## Sr3Mg2Au3Sn (Amm2)
MACE-MPA-0 (machine-learned potential) results
volume: 27 Å³ per atom

## Ba₄OZn(001) (Cmcm, No. 63), 10.7-Å-thick slab
r²SCAN results
surface energy: 0.4 J/m²

## CaMnCl6 (C2)
HISS results
net magnetic moment: 0.4 μB per atom

## Al₂Br₄I₂Sn (P1, No. 1)
r2SCAN+D3(BJ) results
volume: 36 Å³ per atom

## Cd₂HgSe₆Zn₃ (P3m1, No. 156)
LDA results
remark: doubtful: it includes the strain energy of another functional's geometry
formation energy: -0.5 eV per atom

## Ba₂O₇PV (Cm, No. 8)
HSE results
theoretical widest gap near the Fermi level: 5.046 eV
theoretical gap between filled and empty levels: 5.046 eV

## Ga7AlN8 (P3m1), C substituting for N (site 6 of 8), 12.5% C
LDA results
remark: doubtful: the k-mesh, or the interpolation on it, may be too coarse
net spin moment of the cell: 0.186 μB
largest spin moment on one atom: 0.095 μB

## HfMgN₈Sc₆ (C2/m, No. 12)
r²SCAN results
lattice constant a: 10.06 Å
lattice constant b: 4.475 Å
lattice constant c: 9.011 Å

## Au₂Mg₄Pd(0001) (R-3m, No. 166), 7.3-Å-thick slab
GGA-PBEsol results
surface energy: 0.9 J/m²

## AuIn₂NiPd (P3m1, No. 156)
HSE results
remark: doubtful: it includes the strain energy of another functional's geometry
formation energy: -0.4 eV per atom

## Al₃Pt(110) (Pnma, No. 62), 7.6-Å-thick slab
GGA-PBEsol results
density of states within about 0.2 eV of the Fermi level: 0.392 states/eV per atom

## MoNbTi (P3m1, No. 156), tungsten-on-molybdenum substitution, 1/9 substitution
GGA-PBEsol results
substitution energy: 0.2 eV

## CrRu₃ (P-6m2, No. 187), tungsten-on-chromium substitution, 1/9 substitution
r²SCAN results
density of states within about 0.4 eV of the Fermi level: 0.995 states/eV per atom

## Ga₂InP₃(100) (C2, No. 5), 17.7-Å-thick slab
r2SCAN+D3(BJ)-ATM+SOC results
ionization potential: 5.4 eV

## L10 IrNb(101), 4.6-Å-thick slab
r²SCAN results
remark: doubtful: the cells may differ in a second way, such as a distortion that only some of them made, so their differences needn't come from the stated change
density of states within about 0.2 eV of the Fermi level: 0.828 states/eV per atom

## Al₂MgO₄ (Cmcm, No. 63), cobalt-on-aluminum substitution, 1/20 substitution
HSE results
theoretical widest gap near the Fermi level: 3.212 eV
theoretical gap between filled and empty levels: 3.212 eV
net spin moment of the cell: 4 μB
largest spin moment on one atom: 3.111 μB

## Ag2ZnSiO4 (I-4), (100) surface, 12.4 Å film
GGA-PBEsol results
surface energy: 0.8 J/m²

## BSe (P-3m1, No. 164)
HSE06+D3 results
theoretical band gap: 2.9 eV

## Ruddlesden-Popper Sr2TiO4 (I4/mmm), (001) surface, 18.8 Å film
SevenNet-l3i5 (machine-learned potential) results
surface energy: 0.6 J/m²

## bcc Cr(311), 3.8-Å-thick slab
GGA-PBEsol results
remark: doubtful
density of states within about 0.2 eV of the Fermi level: 1.070 states/eV per atom
spin polarisation near the Fermi level: 26.51 %
largest spin moment on one atom: 1.512 μB

## ordered CaNbSn₀.₇₅Ge₀.₂₅ (Amm2, No. 38)
vdW-DF2 results
remark: doubtful: it includes the strain energy of another functional's geometry
energy of mixing from CaNbGe and CaNbSn in the I4/mmm structure: 7.457 meV/atom

## Rh₂TaZn (I4/mmm, No. 139), gallium-on-zinc substitution, 1/8 substitution
r2SCAN+SOC results
density of states within about 0.4 eV of the Fermi level: 0.322 states/eV per atom

## wolframite-type FeMoO₄(001), 9.8-Å-thick slab
r²SCAN results
work function: 5.7 eV

## Cs2TlSb (Imm2), (100) surface, 13.8 Å film
PBEsol+D3(BJ) results
electron affinity: 1.7 eV